Simulation summary

compound & space group & method & pressure dependence of the mean index of refraction d⟨n⟩/dP [10⁻³ per GPa] & largest stress-optical coefficient [per TPa] & maximum M2 (longitudinal acoustic mode) [10⁻¹⁵ s³/kg] & max. Brillouin FOM (n⁷p²/ρv) [10⁻⁹ m² s/kg] \\
\hline
dirubidium disulfide (Rb2S2) & #71 & r2SCAN+rVV10 & 24.60 & 26.4 & 21.86 & 333.9 \\